First-principles data

compound; case; theory; remark; C_Q(¹⁷O) [MHz]
amorphous In-Ga-Zn oxide (In:Ga:Zn = 3:2:1); O atom (bonded to 1 In and 3 Ga at 1.91 to 2.13 Å), defect-free, quenched sample 7; r²SCAN with semicore states; "such values missed their lab check; a learned potential made the glass"; 1.52